Mg₂Au₃Ag₄ [#12], (100) face, 8.7 Å slab by LDA → DOS within ~0.2 eV of E_F 0.299 states/eV per atom